First-principles data

Compound & Space group & Case & Functional & Remark & Result \\
\hline
amorphous In-Ga-Zn oxide (In:Ga:Zn = 1:2:1) & - & Ga atom (with a share of the trapped electrons; neighbours O at 1.87, 1.87 and 1.91 Å; nearest metal In at 2.67 Å; 1.76 Å from the defect) at an O vacancy (charge 0; the missing O was bonded to 1 In, 2 Ga and 1 Zn; nearest metals In at 1.4 Å, Ga at 1.8 Å, Zn at 2.5 Å, Ga at 2.5 Å and Ga at 3.5 Å) & r2SCAN meta-GGA & such values missed their lab check; a learned potential made the glass & quadrupole coupling C_Q of ⁷¹Ga 13.6 MHz; field-gradient asymmetry η 0.66 \\
Nb & Im$\bar{3}$m, #229 & unsupported (110) film with a thickness of 3.05 nm, made, 13-atomic-layer-thick film & PBEsol on rescaled r2SCAN geometries & not checked against measurements & excess energy over the bulk crystal (0 K) 0.168 eV/atom; excess energy per nominal surface area (0 K) 2.30 J/m² \\
B2 RuAl & - & $\mathrm{Mo_{Ru}}$ & DFT (PBEsol) & not checked against measurements & isotropic principal value of the elastic dipole (positive if it expands the crystal) 5.1 eV \\
breakup of free W(CO)$_5$(N$_2$)⁺ into the N$_2$⁺ fragment ion and its neutral partner W(CO)$_5$ & - & - & ωB97M-V//ωB97X-D3(BJ) & not checked against measurements; far from the other functionals & dissociation energy at 0 K 9.12 eV \\
the coincidence interface of RuAl(110) with Ti(0001) & - & matched at 10:18 surface cells, rotated by 5.3°, Ti strained by -2.2% and -4.2% & RPBE & the same calculation in r2SCAN missed its lab check; an idealized interface; the partner is strained, as a thick film wouldn't be; its electronic or magnetic state is unsure & work of adhesion 4.19 J/m² \\
surface step Hf(NH$_2$)I* + H* → Hf(NH$_2$)* + HI* on the Hf/N-terminated (100) face of HfN & - & - & harmonic transition-state theory on RPBE//rev-vdW-DF2 & the program warned about an electronic state; close to its periodic image, so may depend on the cell's size; freeing the products takes more than this barrier; probably too high; only an estimate, as no saddle converged; a reactant or product has no intact minimum & log10 of the forward rate constant in s⁻¹ (200 °C, per site at unit coverages) -15.9; log10 of the forward rate constant in s⁻¹ (300 °C, per site at unit coverages) -10.7; log10 of the forward rate constant in s⁻¹ (400 °C, per site at unit coverages) -7.0 \\
splitting of chemisorbed CH$_2$NH into adsorbed CHNH and a hydrogen adatom on Si-terminated TaSi$_2$(10$\bar{1}$2) & - & - & RPBE//rev-vdW-DF2 & the surface itself rearranges & activation barrier from the adsorbed reactant 0.92 eV \\
underdense amorphous InGaZnO$_4$ of density 5.53 g/cm³ & - & H on metal at an O vacancy holding one H (charge -1; with two electrons trapped on metals) & HSE06 on r2SCAN geometries & such values missed their lab check, which had only other elements; a learned potential made the glass; some sites may ionize in a larger cell; some sites aren't minima in HSE06; some sites include a lasting rearrangement of the glass; most sites are probably less stable than at charge +1 & size of the quadrupole coupling C_Q of ²H (mean over 24 sites) 0.068 MHz; size of the quadrupole coupling C_Q of ²H (lowest of 24 sites) 0.024 MHz; size of the quadrupole coupling C_Q of ²H (highest of 24 sites) 0.093 MHz; scatter (1σ) of the size of the quadrupole coupling C_Q of ²H (over 24 sites) 0.016 MHz; size of the quadrupole coupling C_Q of ²H (mean over the 5 sites where it's bonded to 1 Ga) 0.073 MHz; size of the quadrupole coupling C_Q of ²H (mean over the 6 sites where it's bonded to 1 Ga and 1 Zn) 0.075 MHz \\